Computed values

Crystal; System; Method; Remark; ¹¹⁵In C_Q [MHz]; ηQ
InGaZnO4 in a low-density amorphous state at 4.75 g/cm³; "In atom (bonded to 4 O; to 5 O without the defect; 2.32 Å from the defect) at an O vacancy (charge +2; the missing O was bonded to 1 In and 2 Zn; nearest metals In at 2.3 Å, Zn at 2.5 Å, Zn at 2.8 Å, Ga at 3.2 Å and Ga at 3.4 Å)"; DFT-r2SCAN; "such values missed their lab check, which had only other elements; a learned potential made the glass"; 469; 0.65